Computed values

Compound, Space group, Theory, Remark, Result
Nd4Ni4O11, P-1, r2SCAN+U, 4f moments left out, magnetization M 0.2 Bohr magnetons per atom
double perovskite Sr2CoNbO6, Fm-3m, r2SCAN+rVV10, -, magnetization M 0.0 Bohr magnetons per atom
NaLuPd2F8, I422, r2SCAN+rVV10, -, formation energy -2.7 eV atom⁻¹
NaAgF4, I4/mcm, G0W0 with spin-orbit coupling, -, calculated bandgap 5.2 eV